{"formula": "AgCu", "sg": "P4/mmm", "case": "ε = +2% along [100], all other strain components zero", "xc": "AM05", "density of electronic states g(E) within roughly 0.2 eV on either side of the Fermi level [states/eV per atom]": 0.292}